Simulation summary

Crystal	Space group	Method	Result
monoclinic RbTaP2O8	C2/m	r²SCAN+rVV10	static permittivity 8.7
triclinic As8O11	P1	r²SCAN	calculated least direct gap 2.85 eV
monoclinic BiLaO4	C2/c	HSE06	calculated least direct gap 2.62 eV
rhombohedral Sn2LiAs2	R-3m	linear response in r²SCAN	electron-phonon coupling λ in r2SCAN 0.80
tetragonal TaCaCsO4	P4/nmm	r²SCAN, of the electrons alone, at long wavelengths	refractive index 1.973; birefringence 0.048
orthorhombic TcTiAs2	Pmc21	r²SCAN	energy of formation -0.65 eV per atom
YTiVO6	P21/c	r²SCAN	volume 11.0 Å³ per atom
Mg3Co4Si4	I-43m	PBEsol	density 4.38 g/cm³; states at Fermi level 0.42 per eV per atom
double perovskite MoMgBa2O6	-	r²SCAN+rVV10 with independent particles and HSE06's gap, at long wavelengths	long-wave birefringence by independent particles 0.000; long-wave refractive index by independent particles 2.20
tetragonal NbHgCsTe4	I-4	HSE06	calculated band gap 1.77 eV
WOI3	Immm	HSE06	calculated least direct gap 0.99 eV
trigonal MgLaSiAs	P-3m1	PBEsol	resistivity at 300 K 33.7 μΩ cm